Formula  Case  Method  Remark  Interconnect line resistance per unit length, trench width 8 nm [Ω/μm]  Interconnect line resistance per unit length, trench width 10 nm [Ω/μm]  Interconnect line resistance per unit length, trench width 15 nm [Ω/μm]  Interconnect line resistance per unit length, trench width 20 nm [Ω/μm]  Interconnect line resistance per unit length, trench width 50 nm [Ω/μm]
polycrystalline fcc Al interconnect line with no liner  trench twice as deep as wide, 295 K, diffuse walls, grains as long as the conductor is wide  PBEsol + a Boltzmann-Landauer line model  not checked against measurements; some of the line model's inputs missed their lab checks  871  469  156  72.9  7.40